{"formula": "(0001) face of hexagonal-phase La2O3 after hydroxylation, with OH at an areal density of 10.0 nm⁻²", "case": "O atom (in C6H19N3OTa; bonded to H and Ta, and to 2 La of the surface; donating an H bond to O) of the adsorbed product of the step O-Ta(NMe2)4* + H2O → O-Ta(NMe2)3(OH)* + HNMe2 (earlier: Ta(NMe2)5 binds at O-H and loses NMe2 as HNMe2), coverage 0.83 per nm²", "xc": "HSE06 ΔSCF on r²SCAN+rVV10 geometries", "remark": "not checked against measurements; one of several forms of this termination; the surface is metastable, as it has a lower form; the product may have lower forms; a little less sure, as it converged slowly", "O 1s core-level shift with respect to O bound to 2 H atoms in gaseous H2O [eV]": -5.23}
{"formula": "surface-hydroxylated m-ZrO2(-111) (4.5 OH_br/nm²)", "case": "O atom (bonded to C; accepting an H bond from O) of intact adsorbed RuCpEt(CO)2, coverage 0.75 per nm²", "xc": "r²SCAN ΔSCF on r²SCAN+rVV10 geometries", "remark": "not checked against measurements", "core-level O 1s binding-energy shift (relative to O bonded to C in gaseous RuCpEt(CO)2) [eV]": -0.27, "initial-state part of the O 1s shift (relative to O bonded to C in gaseous RuCpEt(CO)2) [eV]": 0.83, "final-state (screening) part of the O 1s shift (relative to O bonded to C in gaseous RuCpEt(CO)2) [eV]": -1.10}
{"formula": "Ga-Zn-O in the amorphous phase (Ga:Zn at. ratio 1:2)", "case": "O atom (neighbours Zn at 1.84 Å (which has 3 O), Zn at 1.98 Å (4 O), Zn at 2.00 Å (4 O), Zn at 2.02 Å (4 O); 3.3 Å from the defect) at an O vacancy (charge +2; the missing O was bonded to 4 Zn; nearest metals Zn at 2.4 Å, Zn at 2.5 Å, Zn at 2.7 Å, Zn at 2.8 Å and Zn at 3.2 Å)", "xc": "HSE06 ΔSCF on r²SCAN geometries", "remark": "not checked against measurements; a learned potential made the glass; without the cell's charged background, about 0.2 eV higher per unit of positive charge", "core-electron binding energy shift ΔCEBE of O 1s from the O mean in the defect-free film [eV]": 0.51}
{"formula": "monoclinic gallium oxide", "case": "lithium on the gallium site neighboring an interstitial hydrogen atom (Li_Ga–H_i), charge -1, on the Ga site with 4 O at 1.84 to 1.87 Å, atom: O with 1 H at 0.97 Å, 2 Ga at 1.99 Å and 1 Li at 2.05 Å, 1.0 Å from the defect", "xc": "r²SCAN ΔSCF", "remark": "such values missed their lab check", "O 1s core-level shift relative to the same site in the perfect crystal [eV]": 1.22, "O 1s binding energy minus its site-averaged value in the defect-free lattice [eV]": 1.00, "initial-state O 1s binding-energy shift with respect to the corresponding site in the pristine crystal [eV]": 0.55, "final-state contribution to the O 1s core-level shift relative to the same site in the perfect crystal [eV]": 0.67}
{"formula": "hydroxyl-terminated monoclinic HfO2 (-111) (terminal OH: 2.3 nm⁻², bridging OH: 2.3 nm⁻², H2O: 2.3 nm⁻²)", "case": "O atom (bonded to C, and to Hf of the surface) of intact adsorbed HCOOH, coverage 0.76 per nm²", "xc": "HSE06 ΔSCF on r²SCAN+rVV10 geometries", "remark": "not checked against measurements; at best metastable, as a reacted form is lower", "O 1s BE shift (reference: O attached to C in HCOOH vapor) [eV]": -1.49}
{"formula": "hydroxyl-covered wurtzite-type ZnO(0001) bearing 5.6 bridge-bonded OH groups per square nanometer", "case": "O atom (bonded to O and 2 Zn of the surface) of adsorbed atomic O, coverage 0.92 per nm²", "xc": "r²SCAN ΔSCF on r²SCAN+rVV10 geometries", "remark": "not checked against measurements; the slab has an unscreened polarization field; a bond of the surface opens; less sure, as electrons probably drifted into a level that the hole pulls down", "O 1s core-level shift with respect to O bound to 2 H atoms in gaseous H2O [eV]": -5.15, "final-state effect on the O 1s core-electron binding energy shift from O bonded to 2 H in gaseous H2O [eV]": -3.94}
{"formula": "amorphous oxide with a metal composition of In:Ga:Zn = 2:1:1", "case": "O atom (neighbours In at 2.08 Å (which has 5 O), In at 2.10 Å (4 O), In at 2.27 Å (4 O), In at 2.30 Å (5 O); 2.69 Å from the defect) at an O vacancy (charge 0; the missing O was bonded to 3 In and 1 Zn; nearest metals Zn at 1.5 Å, In at 2.1 Å, In at 2.1 Å, In at 2.6 Å and In at 3.5 Å)", "xc": "HSE06 ΔSCF on r²SCAN geometries", "remark": "not checked against measurements; a learned potential made the glass; it may ionize in a larger cell", "core-electron binding energy shift ΔCEBE of O 1s from the O mean in the defect-free film [eV]": 0.36}
{"formula": "SiO2(101) (α-cristobalite, single SiOH: 4.9 nm⁻²)", "case": "O atom (in Cl3HOV; bonded to H and V; donating an H bond to O) of the adsorbed product of the step O-H* + VOCl3 → O-VCl3(OH)*, coverage 0.61 per nm²", "xc": "PBEsol ΔSCF on r²SCAN+rVV10 geometries", "remark": "not checked against measurements; the product may have lower forms", "O 1s BE shift (reference: O attached to V in VOCl3 vapor) [eV]": -0.86}